Calculated properties

We ran harmonic transition-state theory on optB88-vdW//rev-vdW-DF2 on BH3* → BH2* + H* on Ru(0001) already carrying 5.9 × 10¹⁴ Cl adatoms/cm² (supercell area of 1.02 nm²) (remark: the same calculation in rev-vdW-DF2 missed its lab check on clean surfaces' barriers; any barrier to entering the layer is left out) and found that its base-10 logarithm of the reaction probability per incident gas molecule at 300 °C, if not blocked by the layer is 0.0.

When the reaction Rh(EtCp)(cod)* → Rh(cyclo[C(CHCH3)CHCHCHCH])(cod)* + H* on Rh(111) precovered with 1.3 (EtCp) per nm² (1.57 nm² cell, cod: 1,5-cyclooctadiene) is calculated with harmonic transition-state theory on r²SCAN+rVV10//rev-vdW-DF2 (remark: the same calculation in rev-vdW-DF2 missed its lab check on clean surfaces' barriers; any barrier to entering the layer is left out; the slab's lower magnetic state isn't used; may be too fast, as any rise to the separated fragments isn't counted), the base-10 logarithm of the reaction probability per incident gas molecule at 300 °C, if not blocked by the layer is 0.0.

When the reaction MoCp(CO)2(NO)* → MoCp(CO)(NO)* + CO* on Mo(321) precovered with 1.8 (Cp) per nm² (supercell area of 1.67 nm²) is calculated with harmonic transition-state theory on RPBE//rev-vdW-DF2 (remark: may be too fast, as any rise to the separated fragments isn't counted), the base-10 logarithm of the reaction probability per incident gas molecule at 300 °C, if not blocked by the layer is 0.0.